First-principles data

RPBE on r2SCAN+rVV10 geometries run on (0001)-oriented wurtzite AlN between shorted (111)-oriented platinum electrodes, 8 cation planes thick, fcc Pt strained to fit the film, abrupt single-domain model, with 1/3 N removed for each outermost cation at its top interface, polarized toward the top interface (remark: not checked against measurements; an electrode reconstructed) finished: electric field across the film thickness (negative when opposing the polarisation) = -10.4 MV/cm
r2SCAN with semicore states run on non-crystalline Ga-Zn oxide of metal composition Ga:Zn = 1:2, Zn atom (bonded to 4 O at 1.93 to 2.08 Å), defect-free, quenched sample 6 (remark: such values missed their lab check; a learned potential made the glass) finished: C_Q(⁶⁷Zn) = 26.3 MHz
r2SCAN+rVV10 run on bare anatase TiO2(001), etch step CH2F2(g) → CH2 (on 2 O) + 2 F (each on 1 Ti), with the surface's Ti-O and Ti-O parted (CH2F2 breaking its C-F bond), 1.28 nm² cell (remark: the surface is metastable, as it has a lower form) finished: r(F-C) at the TS, bond broken = 1.77 Å, lower bound on the imaginary frequency of the transition state = 544 cm^-1
DD-PBE0 on HSE06 geometries run on monoclinic HfO2 (P21/c), Sc on Hf's site next to interstitial Li, charge +1, spin 1/2, about C1 symmetry, nucleus: O with 3 Hf at 2.04 to 2.16 Å, 2.73 Å from the atom with the most spin finished: ¹⁷O Fermi contact term = -9.88 MHz, A_dip(¹⁷O) (A∥ = A_iso + 2A_dip) = -11.1 MHz, net spin within the atom's Voronoi cell = 0.064 electrons